Simulation summary

[PBE] Na3Pb2 [C2/m]: formation enthalpy = -0.1 eV per atom